Simulation summary

[HISS] dangling bond on an N atom bonded to three Ga, near SiO₂/polar-Al₀.₂₅Ga₀.₇₅N interfaces, depth 1.1 Å in Al₀.₂₅Ga₀.₇₅N from interface 2, SiO₂/Al₀.₂₅Ga₀.₇₅N(0001̄), N face, EF = E_VBM of Al₀.₂₅Ga₀.₇₅N, chemical potential set by molecular H₂ (remark: one site in one model; not checked against measurements): formation energy in charge state 0, referenced to the H-passivated site = 2.41 eV, formation energy in charge state -1, referenced to the H-passivated site = 4.81 eV
[HISS] Ga dangling bond back-bonded to three As atoms near the Al₂O₃/In₀.₅Ga₀.₅As(110) interface, 1.1 Å into the In0.5Ga0.5As from interface 1, the upper (110) face of In0.5Ga0.5As against Al2O3, Fermi level at the VBM of In0.5Ga0.5As, against H2 molecules (remark: one site in one model; a charge may be bound only by the small cell; not checked against measurements): formation energy in charge state -1, referenced to the H-passivated site = 1.85 eV
[HISS] a Ga dangling bond (backed by two As and one O) near the interface of Al2O3 on Ga-terminated GaAs(001), 0.5 Å into the GaAs from interface 2, the lower cation-terminated (001) face of GaAs against Al2O3, Fermi level at the VBM of GaAs, against H2 molecules (remark: one site in one model; not checked against measurements): formation energy in charge state +1, referenced to the H-passivated site = 0.03 eV, formation energy in charge state 0, referenced to the H-passivated site = 1.07 eV, formation energy in charge state -1, referenced to the H-passivated site = 2.41 eV
[HSE] N dangling bond (backed by two Si) near the interface of Si₃N₄ on Si(001), 0.1 Å into the amorphous Si₃N₄ from interface 2, EF at the VBM of Si, vs. H₂ molecules (remark: one site in one model; not checked against measurements): formation energy in charge state +1, referenced to the H-passivated site = 3.35 eV, formation energy in charge state 0, referenced to the H-passivated site = 2.47 eV, formation energy in charge state -1, referenced to the H-passivated site = 2.53 eV